Compound, System, Functional, Remark, "Initial-state As 3d BE shift vs. the perfect crystal (avg. of 3 atoms, 2.5 Å from defect center) [eV]", "ΔE_B(As 3d) w.r.t. perfect bulk (initial-state approx., 1 atom, 3.6 Å from defect center) [eV]", "Arsenic 3d initial-state core-level shift (CLS) in binding energy with respect to the pristine crystal, for the one atom with the lower value among 2 inequivalent types 3.7 Å from the center of the defect [eV]", "Mean As 3d BE shift vs. defect-free bulk in the initial-state approximation (2 atoms 3.7 Å from the defect centre, higher-valued of 2 groups at this distance) [eV]"
CuAu-I ordered GaInAs₂, "complex of a Si dopant on an In site and the H interstitial (Si_In–Hᵢ), net charge 0 e, In/Ga ordering on alternate (001) planes, unlike the near-random real alloy", r2SCAN, such values missed their lab check; one k-point can split like atoms by about 0.3 eV, 0.25, 0.00, -0.13, -0.02